| Formula | Space group | Theory | Result |
|---|---|---|---|
| NaAl(SO4)2 | C2/m | r²SCAN | electron mass (along b) 0.48 m_e; electron mass (at 13° from the normal to the bc plane) 0.57 m_e; electron mass (at 13° from c) 0.58 m_e |
| Tl2PaBr6 | P21/c | r2SCAN+rVV10 | electron mass (at 3° from the normal to the ab plane) 15 m_e; electron mass (along b) 16 m_e; electron mass (at 3° from a) 19 m_e |
| TlSrCrF6 | Imma | r2SCAN+U | electron mass (along a) 0.84 m_e; electron mass (along c) 14 m_e; electron mass (along b) 23 m_e |
| Ba2AgWO6 | C2/m | r²SCAN | electron mass (along c) 0.84 m_e; electron mass (along b) 1.3 m_e; electron mass (normal to the bc plane) 21 m_e |